Computed values

Calculations on Sr2LiO2Br (R-3m) with r2SCAN yield an electron effective mass of 0.49 m_e.

With r2SCAN, we obtain for Li2BeSnTe4 (#82) a hole effective mass (harmonic mean over directions) of 0.427 m_e.

With PBEsol, we obtain for MgCu2GeSe3Te (Cm) a B0 of 60 GPa.

With PET-OMat-S (machine-learned potential), we obtain for Ga3AlN3Sb (#160) (remark: without LO-TO splitting) a highest optical phonon frequency at Γ of 645 1/cm.

With r²SCAN+D3(BJ), we obtain for TaZrMoS6 (#156) (remark: without LO-TO splitting) a highest optical phonon frequency at Γ of 433 1/cm.

With PBEsol, we obtain for Ba2ZnF6 (P-3m1) a theoretical min. direct gap of 5.837 eV.

With r²SCAN+D3(BJ), we obtain for Mg2CdZnSeS3 (Cm) an E_f of -1.27 eV/atom.

With HSE06, we obtain for CaSc2Ir3 (#123) a theoretical band gap of 0.00 eV.